Calculated properties

substitutional Al on the Ni site at the 52.2° Σ75 (3 -4 0)/(2 -11 10) asymmetric grain boundary in CsCl-type NiAl (lowest-energy configuration found, 1.63 antisites/nm²) was studied in RPBE (remark: not checked against measurements; a lower structure may exist), where its segregation energy from a substitutional site in bulk NiAl (negative if bound) (mean per antisite atom) equals -1.53 eV.